DFT results

ordered Ge0.75Si0.25C (Pm, no. 6) was studied in HSE06, where its lowest optical phonon at the zone centre (negative if imaginary) equals 114.6 cm⁻¹.

Within LDA, LuTaO4 (I41/a) (on the lattice of LuVO4) is found to have a theoretical band gap of 4.30 eV.

Within MS-B86bl, HfCu4Al3 (P4/mmm) is found to have an energy of formation of -0.28 eV per atom.

Si7C (P-4m2, no. 115) (pressurized to 10 GPa) was studied in PBEsol, where its theoretical band gap equals 0.00 eV.

Within r²SCAN, ordered Ga0.4Al0.6P (R3m, no. 160) (pressurized to 1 GPa) is found to have a static permittivity of 10.1.

CaBeSi2N4 (I-4) was studied in PBEsol+U, where its mean electronic relative permittivity equals 5.164, its long-wavelength refractive index (mean over directions) equals 2.272 and its birefringence (extraordinary less ordinary index) equals -0.011.

Ta2NbAsP2 (Amm2, no. 38) (uniaxial strain ∥ [001]: -2%) was studied in MACE-MPA-0 (machine-learned potential), where its energy relative to the unstrained cell equals 4.635 meV/atom and its uniaxial stress, positive in tension equals -4.660 GPa.

CaFeOS (P21) (+1.2% biaxial strain in the (100) plane) was studied in r²SCAN, where its net moment equals 0.00 μB per atom.

Within LDA, LaYO2 (R-3m, no. 166) (remark: without LO-TO splitting) is found to have a top optical phonon of 590 cm⁻¹.

Within PBEsol, GaAl3N3Sb (Cm, no. 8) is found to have a lowest optical phonon at the zone centre (negative if imaginary) of 70.42 cm⁻¹.

SrRuNiO6 (P312, no. 149) was studied in PBEsol, where its lowest optical phonon at the zone centre (negative if imaginary) equals 119.1 cm⁻¹.

ordered Ga0.8Al0.2N (I-4, no. 82) was studied in PBEsol, where its mean electronic relative permittivity equals 5.640, its long-wavelength refractive index (mean over directions) equals 2.375 and its birefringence (extraordinary less ordinary index) equals -0.001. Experimentally, Ga0.8Al0.2N (alloy, P63mc) has an electronic permittivity of 4.77 (film, in the basal plane, strained on GaN, infrared reflectance fit).

AlBAs2 (P-4m2, no. 115) was studied in HSE06, where its theoretical band gap equals 1.31 eV.

GaNbO4 (I-4, no. 82) was studied in PBEsol (remark: doubtful), where its mean electron mass equals 0.88 electron masses.

KMg4SbBi2 (P4/mmm) was studied in PBEsol (remark: doubtful), where its static permittivity equals 19.8.

Within LDA, Sr2SiF8 (C2/m, no. 12) (uniaxial strain ∥ [001]: +2%) is found to have an energy relative to the unstrained cell of 2.038 meV/atom and a uniaxial stress, positive in tension of 2.423 GPa.